First-principles data

β-Si3N4(0001) with surface group densities of 6.0 nm⁻² for NH2 and 6.0 nm⁻² for NH, etch step (*N)SnF3 + HCl(g) → *NH + SnClF3(g) (HCl breaking the last Sn-N back bond; once the site has reacted with 2 HF; Sn in place of the reacting Si atom; the site also has a dative bond to *NH; the site also has a dative bond to *NH2), 1.50 nm² supercell by HSE06-D3(BJ)//r2SCAN+rVV10 with a ωB97M-V cluster correction (remark: not checked against measurements; a proton is already shared or passed in the adsorbed state) → E_ads of the reactant (negative if bound) -0.95 eV
otherwise unpassivated AlN(10-10) surface, reaction H2(g) + C2H5* → H* + C2H6(g) (exchange with a surface group; the molecule's H atom bonds to the surface group's C atom, and the rest of the molecule stays on the surface) at a surface Al atom, H on an adjacent N, 1.23 nm² surface cell by RPBE//r2SCAN+rVV10 (remark: not checked against measurements) → reactant adsorption energy (negative if bound) -0.05 eV, net reaction energy including product desorption, from separated reactants to separated products -0.56 eV, energy of the adsorbed products relative to the separated reactants, before desorption -0.46 eV, desorption energy of the volatile product -0.10 eV
amorphous SiO2 surface with 4.1 OH nm⁻², etch step (*O)2Si(OH)2 + HF(g) → (*O)SiF(OH)2 + *OH (HF breaking the Si-O back bond), Si site with initial Si–O bond lengths of 1.60, 1.63, 1.64 and 1.64 Å, cell area 1.45 nm² by ωB97M-V//r2SCAN+rVV10 (remark: not checked against measurements; one patch of a glass that a learned potential made; one site of one small amorphous model; the surface is metastable, as it has a lower form) → reactant adsorption energy before reaction (negative means binding) -0.70 eV, reaction energy from the separated reactants to the product -0.53 eV, reaction energy relative to the separated reactants, at the most favorable site found -0.76 eV
H-terminated Si(100)-(2×1) with one H per dimer atom, reaction Si-H* + VO(OiPr)3 → Si-VO(OiPr)2* + iPrOH (ligand exchange on a hydrogen-ended surface), surface cell area 1.18 nm² by HSE06-D3(BJ)//r2SCAN+rVV10 with a ωB97M-V cluster correction (remark: not checked against measurements) → reactant adsorption energy (negative if bound) -0.83 eV, net reaction energy including product desorption, from separated reactants to separated products 0.33 eV, energy of the adsorbed products relative to the separated reactants, before desorption 0.10 eV, desorption energy of the volatile product 0.23 eV
fluorinated (110) surface of rutile GeO2, with terminal and bridging F at 5.6 and 5.6 nm⁻² respectively, etch step *GeF + HCl(g) → *GeF-Cl + H (on 1 O) (HCl splitting its H-Cl bond), 1.07 nm² supercell by HSE06-D3(BJ)//r2SCAN+rVV10 (remark: not checked against measurements; sensitive to the slab's thickness) → E_ads of the reactant (negative if bound) -0.27 eV
(111)-oriented germanium in which every top surface atom carries one H atom, etch step (*Ge)2GeCl2 + HCl(g) → (*Ge)GeCl3 + *GeH (HCl breaking the Ge-Ge back bond; once the site has reacted with 1 HCl), 1.25 nm² supercell by HSE06-D3(BJ)//r2SCAN+rVV10 (remark: not checked against measurements) → E_ads of the reactant (negative if bound) -0.29 eV, reaction energy from separated reactants to product 0.06 eV
bare GaAs(110) with an in-plane strain of +3.0%, reaction Ga(CH3)3(g) → Ga(CH3)2* + CH3* (dissociative adsorption; Ga(CH3)2 goes to the As atom and CH3 to the Ga atom) at two bonded surface atoms (bare Ga and bare As), surface cell area 1.44 nm² by RPBE//r2SCAN+rVV10 (remark: not checked against measurements) → reactant adsorption energy (negative if bound) 0.16 eV, reaction energy relative to the separated reactants -0.21 eV
bixbyite Y2O3(111) ALD starting surface with 3.1 bridging hydroxyls (OH) per nm², reaction O-H* + ZnEt2 → O-ZnEt* + C2H6 (first ligand exchange), surface cell area 1.94 nm² by ωB97M-V//r2SCAN+rVV10 (remark: not checked against measurements) → reactant adsorption energy (negative if bound) -1.44 eV, net reaction energy including product desorption, from separated reactants to separated products -1.21 eV, energy of the adsorbed products relative to the separated reactants, before desorption -1.44 eV, desorption energy of the volatile product 0.23 eV
adsorbate-free Cu(110), reaction WCl5 → WCl4* + Cl* (dissociative adsorption), surface cell area 1.08 nm² by rev-vdW-DF2//r2SCAN+rVV10 (remark: not checked against measurements) → reactant adsorption energy (negative if bound) -3.08 eV, reaction energy relative to the separated reactants -2.95 eV, reaction energy relative to the separated reactants, product at the best site found -3.76 eV
In2O3(111) (bixbyite, hydroxylated, 3.4 bridging OH per nm²), reaction O-H* + ZrCl4 → O-ZrCl3* + HCl (first ligand exchange), 1.78 nm² surface cell by HSE06-D3(BJ)//r2SCAN+rVV10 (remark: not checked against measurements; includes a rearrangement of the surface) → E_ads before reaction (negative = bound) -3.22 eV
six-coordinate site of α-AlF3(01-12), ligand transfer F* + Ga(NMe2)3 → NMe2* + GaF(NMe2)2, which hands NMe2 to a top Al atom (originally bonded to 6 F), surface unit cell of 1.92 nm² by ωB97M-V//r2SCAN+rVV10 (remark: not checked against measurements) → reactant adsorption energy before reaction (negative means binding) -3.46 eV, reaction energy ΔE = E(separated products) − E(separated reactants) 0.50 eV, ΔE from separated reactants to adsorbed products, prior to desorption -2.37 eV, energy to desorb the gaseous product 2.86 eV, overall reaction energy for the lowest-energy surface structure found, separated reactants to separated products 0.43 eV
bare anatase TiO2(101), etch step F2(g) → F (on 1 O) + F (on 1 Ti) (F2 breaking its F-F bond), 1.16 nm² cell by rev-vdW-DF2//r2SCAN+rVV10 (remark: not checked against measurements) → E_ads of the reactant (negative if bound) -0.22 eV, reaction energy from separated reactants to product -1.97 eV